Sr2NiIrGa4 (space group Amm2) by r²SCAN => electric field gradient Vzz at Ir 19.0 ×10²¹ V/m², (Vxx − Vyy)/Vzz at the Ir site 0.27
RbLu(SO4)2 (space group P2/c), hole carriers by HSE06 with spin–orbit coupling (remark: The holes are so heavy that they may hop rather than move in bands, which the calculation assumes) => max. power factor/τ (T = 600 K) 7.9 ×10¹⁰ W/(m K² s), max. power factor/τ (T = 900 K) 7.5 ×10¹⁰ W/(m K² s)
YCo3GeB (space group P6/mmm) by r²SCAN => G-modulus 110 GPa, modulus of elasticity 276 GPa, universal elastic anisotropy index 0.08
potassium iridium tantalum oxide (K2IrTa3O12) (space group R-3m) by r²SCAN => modulus of the iridium nuclear quadrupole coupling e²Qq/h 309 MHz, highest Ir NQR frequency 154 MHz
intermetallic Ba8Pt4Au (space group Cm), 197Au Mössbauer parameters by r²SCAN => QS(Au) -0.55 mm/s, electric field gradient Vzz at Au -4.90 ×10²¹ V/m², (Vxx − Vyy)/Vzz at the Au site 0.57
Sr4Se3S (space group R-3m) by r²SCAN+rVV10 and r²SCAN => hole polaron effective mass 1.2 m_0
CsCl-type CsBr (space group Pm-3m), electrons by HSE06 with spin–orbit coupling => Seebeck coefficient at 900 K and a carrier concentration of 1e+18 cm⁻³ -529 μV/K, Seebeck coefficient at 900 K and a carrier concentration of 1e+19 cm⁻³ -337 μV/K, Seebeck coefficient at 900 K and a carrier concentration of 1e+20 cm⁻³ -184 μV/K
intermetallic WMnPt4 (space group P4/mmm) by r²SCAN => electric field gradient Vzz at W 5.16 ×10²¹ V/m²